Task: estimate the DFT (PBE) result for In3GaAs4 (space group R3m).
Answer: volume 28.2 Å³ per atom

Task: estimate the PET-OMat-S (machine-learned potential) result for Sc₂TaNbN₄ (space group P3m1, trigonal) (+1.2% biaxial strain in the (11-20) plane).
Answer: volume 11.2 Å³ per atom

Q: What does DFT (LDA) give for ordered Hf₀.₇₅Zr₀.₂₅O₂ (space group P4̄2m, tetragonal) (+1% biaxial strain in the (001) plane)?
A: The theoretical smallest direct gap is 4.165 eV.

Task: estimate the DFT (PBEsol) result for Li₂TaNbO₆ (space group R3̄, rhombohedral).
Answer: theoretical band gap 2.86 eV

Q: What does DFT (PBEsol) give for a nanosheet of CuAlTe₂ (+6% uniaxial strain in its plane, at right angles to a shortest lattice vector, other dimensions held)?
A: The electron affinity is 4.03 eV.

Task: estimate the DFT (PBE) result for NbNi₁₂Ga₃ (space group P4/mmm, tetragonal).
Answer: energy of formation -0.30 eV per atom

Task: estimate the DFT (PBEsol) result for K2TaNbO6 (space group Pm).
Answer: lowest optical phonon at the zone centre (negative if imaginary) -104.7 cm⁻¹

Task: estimate the MACE-MPA-0 (machine-learned potential) result for ZrSi₅C₅Sn (space group P3m1, trigonal) (remark: without LO-TO splitting).
Answer: top optical phonon 794 cm⁻¹